| Crystal | Case | Functional | Remark | ⁷¹Ga C_Q [MHz] |
|---|---|---|---|---|
| non-crystalline InGaZnO4 | Ga atom (bonded to 5 O at 1.85 to 2.05 Å), pristine structure from quench run 7 | HSE06 on r2SCAN geometries | such values missed their lab check; a learned potential made the glass | 17.1 |